- orthorhombic Hf4Zr3Sn in Pmm2: MACE-MPA-0 (machine-learned potential) G_H 35.89 GPa, E_VRH 96.00 GPa
- orthorhombic TiNiGeV in Pmn21: PET-OMat-S (machine-learned potential) G_H 46.64 GPa, E_VRH 126.5 GPa, Poisson's ratio ν_H in the Hill approximation 0.356, polycrystalline longitudinal elastic wave velocity v_l 5.510 km s⁻¹, transverse wave speed c_T in a polycrystalline solid 2.608 km s⁻¹, Debye temperature Θ_D from the average sound velocity 363.1 K